Calculations on P-substituted hexagonal MoSi2(10-11) (one Mo site, 2.4 Å below the Si-terminated surface) (P moves off-site on relaxation) with RPBE on rescaled rev-vdW-DF2 geometries (remark: the same calculation in rev-vdW-DF2 missed its lab check on pure metals; metastable, as a structure with a displaced host atom lies lower) yield a substitution energy E_sub with PH3 gas minus 3/2 H2 as the P reservoir and solid Mo as the Mo reservoir of 3.07 eV and a segregation energy E_seg with respect to the same type of site at a depth of 4.6 Å (negative if this site is favoured) of -1.29 eV.